First-principles data

We ran r²SCAN on CuNiV2O7 (No. 9) (remark: doubtful: two programs disagree under PBEsol) and found that its enthalpy of mixing ΔH_mix from the C2/c end members Cu2V2O7 and Ni2V2O7 is 0.854 meV per atom.